First-principles data

compound & symmetry & case & method & remark & result \\
\hline
FePt2Zn & Pmmm & spins up-up-down & GGA-PBEsol & - & density of states within about 0.4 eV of the Fermi energy 0.809 states/eV per atom; spin polarization near the Fermi level -7.56 %; largest on-site spin moment 3.032 Bohr magnetons; energy relative to the FM-initialized state 98.28 meV per Fe atom \\
Hf2Fe2Ir2TlGa & P-4m2 & - & LAK & doubtful: it includes the strain energy of another functional's geometry & formation enthalpy -0.14 eV per atom \\
monoclinic Mg₄NiPtS₈ & C2/m, #12 & uniaxially strained by +0.8% along [100] & r²SCAN & - & length of lattice vector a 12.78 angstrom; cell parameter along the b axis 7.083 angstrom; c 7.294 angstrom; crystallographic density Dx 3.711 g/cm3; average nearest-neighbor distance ⟨dNN⟩ 2.374 angstrom; shortest bond length from S to its first coordination sphere 2.298 angstrom \\
rhombohedral Ca₂OsBiO₆ & R3̄, #148 & -3% isotropic strain within the (0001) plane & HSE12 & - & calculated bandgap energy 2.02 eV \\